Simulation summary

According to r2SCAN, Al₃Fe [P4₂/mnm] has an rms vibrational amplitude of iron in the c direction at 298 K of 0.061 angstrom, an rms thermal displacement of Fe atoms normal to the c axis at 298 K of 0.055 angstrom, an rms vibrational amplitude of aluminum in the c direction at 298 K of 0.088 angstrom and an rms thermal displacement of Al atoms normal to the c axis at 298 K of 0.079 angstrom. At the r2SCAN level, CoHfP [Pnma] shows a per-axis rms displacement of Hf atoms from equilibrium at 0 K of 0.027 angstrom, a per-axis rms displacement of Co atoms from equilibrium at 0 K of 0.038 angstrom and a per-axis rms displacement of P atoms from equilibrium at 0 K of 0.042 angstrom. According to HSE06 with spin–orbit coupling, electrons in HgIn2S4 [Fd-3m] has a largest ratio of power factor to scattering time at 300 K of 1.3 ×10¹⁰ W/(m K² s), a largest ratio of power factor to scattering time at 600 K of 3.5 ×10¹⁰ W/(m K² s) and a largest ratio of power factor to scattering time at 900 K of 6.3 ×10¹⁰ W/(m K² s). At the PBEsol+U level, Y6IrO12 [R-3] (remark: without LO-TO splitting) shows a top zone-centre optical mode of 695 cm⁻¹. At the r2SCAN with spin–orbit coupling level, electron transport in Hf₂N₂S [P-3m1] shows a S at carrier concentration 1e+18 cm⁻³ and T = 300 K of -456 uV/K, a S at carrier concentration 1e+19 cm⁻³ and T = 300 K of -262 uV/K, a S at carrier concentration 1e+20 cm⁻³ and T = 300 K of -99 uV/K and a S at carrier concentration 1e+21 cm⁻³ and T = 300 K of -25 uV/K. According to r2SCAN+rVV10, Mg₃Se₄Zn [P-43m] has a dω/dP of the highest-frequency phonon of 6.6 cm-1/GPa, a Grueneisen coefficient of the highest-lying vibrational mode of 1.15, a lowest mode Grüneisen parameter γ_i, excluding modes below 50 cm-1 of -1.7 and a modulus of volume elasticity of 54 GPa. At the r2SCAN level, Ba₃Cu₂O₅ [Immm] shows a heat of formation of -2.03 eV per atom. According to PBEsol with spin–orbit coupling, CSb₃Zr₅ [P6₃/mcm] has a T_c assuming an effective Coulomb repulsion μ* of 0.10 of 4.6 K and a T_c assuming an effective Coulomb repulsion μ* of 0.16 of 2.0 K. According to HSE06, the O 1s level in LaO₉V₃ [P2₁/m] has a binding energy with respect to the top of the valence band of 526.61 eV. At the r2SCAN+rVV10 and r2SCAN level, AsSr [P-62m] (remark: signs depend on the cell's orientation) shows a piezoelectric strain tensor component d11 of -1.3 pC/N. At the r2SCAN+rVV10 level, α-Br₂Sr shows a constant-volume specific heat capacity at 298 K of 0.296 J/g·K. According to r2SCAN, Ga3SiCN3 [Pm] has a nearest-neighbour Si–N distance of 1.79 angstrom, a nearest-neighbour Si–C distance of 1.87 angstrom and a nearest-neighbour Ga–N distance of 1.92 angstrom. According to r2SCAN+rVV10, BiSe₃Y [R3m] (remark: without LO-TO splitting) has a top zone-centre optical mode of 211 cm⁻¹. At the r2SCAN level, Ba2CuF6 [Cmce] (at 300 K) shows a 100 × F_cubic/F_harmonic at classical thermal displacements of 23, a four-phonon percentage of the total scattering rate of heat-carrying phonons of 22 and a coherences' conductivity κ_C as a percentage of total lattice thermal conductivity of 37. At the r2SCAN level, c-Na₃PSe₄ shows a high-frequency dielectric constant ε_∞ of 4.71, an ionic permittivity of 6.62, a refractive index (RI) of 2.17, a birefringence Δn of 0.000, an optical reflectivity at photon energies below E_g of 0.136 and an electronic polarizability of 25.7 Å³ per formula unit. According to r2SCAN, Zr2Sb [I4/mmm] has an rms Fermi velocity of 0.45 ×10⁶ m/s, a logarithmic moment ω_ln of the Eliashberg function of 13 meV, an Allen–Dynes root-mean-square phonon frequency ω_2 of 17 meV, a λ⟨ω²⟩ of 120 meV², a median phonon energy weighted by α²F(ω)/ω of 15 meV and a maximum phonon energy of 32 meV.